With r2SCAN on r2SCAN+rVV10 geometries, we obtain for a surface Ti atom (bonded to 5 N, and to N of the adsorbate; 0.1 Å below the adsorbate-free surface's top heavy atom; one of 2 alike) beside intact adsorbed N2H4 on clean TiN(100) slab (coverage 0.86 per nm²) (remark: the hole is probably overscreened in this small cell) a Bader charge on Ti in the core-hole state, including the charge of the hole of 1.47 e.

With r2SCAN on r2SCAN+rVV10 geometries, we obtain for a surface Ti atom (bonded to 6 Si, and to N of the adsorbate; 0.1 Å below the adsorbate-free surface's top heavy atom) beside reacted NO (split into N (on Si and Ti) and O (on Si and Ti)) on bare (001) surface of C54-TiSi₂ (coverage 0.64 per nm²) (remark: the thin slab distorts; the surface is metastable, as it has a lower form; other products may be lower) a ground-state Bader charge of Ti of 1.26 e and a Bader charge on Ti in the core-hole state, including the charge of the hole of 0.87 e.

With r2SCAN on r2SCAN+rVV10 geometries, we obtain for a surface Ti atom (bonded to 5 O, and to O of the adsorbate; 1.2 Å below the adsorbate-free surface's top heavy atom) beside the adsorbed product of the step MoO2Cl2 → MoO2Cl* + Cl* on bare (110) surface of rutile TiO₂ (coverage 0.87 per nm²) (remark: the product may have lower forms) a ground-state Bader charge of Ti of 2.33 e and a Bader charge on Ti in the core-hole state, including the charge of the hole of 2.11 e.

With r2SCAN (VASP), we obtain for substitutional Ti on the Ga site at the (111) extrinsic stacking fault in gallium monoarsenide (GaAs) (F4̄3m) (charge +1) a Bader charge of Ti at the site nearest the fault plane of 1.5 e, a d_min(Ti–As) at the site closest to the fault plane of 2.479 Å, an off-site shift Δr(Ti) at the site closest to the fault of 0.04 Å, a Bader charge on Ti in the bulk-like region far from the fault of 1.5 e, a minimum Ti–As distance far from the fault plane of 2.477 Å and a distance of the Ti atom from its ideal site in the bulk-like region far from the fault of 0.01 Å.